Computed values

* TaWCN (#25), ion: Cu, by: interstitial: the learned potential PET-MAD (on structures that it relaxed and DFT didn't) migration energy of interstitial copper from a machine-learned potential 2.27 eV, ML-potential 3D percolation barrier for interstitial Cu migration 4.27 eV